DFT results

crystal  system  theory  remark  In 3d core-level shift (CLS) from the mean In binding energy in the pristine film [eV]
InGaZnO₄ (amorphous)  In atom (with a share of the trapped electrons; neighbours O at 2.06, 2.10, 2.20 and 2.35 Å; nearest metal Ga at 2.63 Å; 2.16 Å from the defect) at an O vacancy (charge 0; the missing O was bonded to 1 In and 2 Ga; nearest metals Ga at 1.9 Å, In at 2.2 Å, Ga at 3.0 Å, In at 3.0 Å and Zn at 3.5 Å)  LAK ΔSCF on r2SCAN geometries  not checked against measurements; a learned potential made the glass; includes a lasting rearrangement of the glass  -0.43